| Compound | Space group | Case | Functional | Remark | Result |
|---|---|---|---|---|---|
| C8H7KO2S | P21/c | Va(O), site 4e at 0.1 0.06 0.66 | r²SCAN+rVV10 with HSE06 band edges | - | (2+/1+) CTL above the VBM 0.33 eV; (2+/1+) CTL below the CBM 3.98 eV; (1+/0) CTL above the VBM 1.69 eV; (1+/0) CTL below the CBM 2.62 eV; (0/1−) CTL above the VBM 3.40 eV; (0/1−) CTL below the CBM 0.90 eV |
| ordered CdSn0.5Ge0.5P2 | I-4 | Va(Cd), site 2c at 0 0.5 0.25 | DD-RSH-CAM | further charges may be stable | (2+/2−) CTL above the VBM 0.52 eV; (2+/2−) CTL below the CBM 0.91 eV |
| h-BN | P63/mmc | Be on B's site next to C on B's site | DFT (r2SCAN) | - | (0/1−) CTL above the VBM 4.25 eV |
| BaAgAs | P63/mmc | Ag(Ba) | r²SCAN+rVV10 with HSE06 band edges | - | (0/1−) CTL above the VBM 0.01 eV; (0/1−) CTL below the CBM 0.68 eV |